Crystal, Symmetry, Case, Functional, Remark, Result
CsLiZnO2, I-4m2, -, MACE-MPA-0+D3(BJ) (machine-learned potential), without LO-TO splitting, top optical phonon 484 cm-1
V2TaNbC4, Pmmm, -, PBEsol, -, volume 10.0 Å³/atom
ordered Sr0.5Ca0.5I2, Cmmm, -, LDA, -, calculated smallest direct gap 3.213 eV
anticotunnite lithium sulfide, -, ε_biax = -1.5% in the (100) plane, HSE06, -, calculated band gap 4.88 eV
Mo3Ni, Pm-3n, -, LDA, -, energy of formation 0.02 eV/atom
Hg3NCl3, Pm, -, SOGGA, doubtful, lowest optical phonon at the zone centre (negative if imaginary) 16.19 cm⁻¹
ZnCdGa4O8, C2/m, +2.4% shear strain between [001] and [010], HSE06, -, calculated band gap 2.70 eV
half-Heusler TiPtGe, -, -, PBEsol+DMFT, -, largest lasting moment of a d shell in the paramagnet 0.041 μB; largest instantaneous moment of a d shell 1.574 μB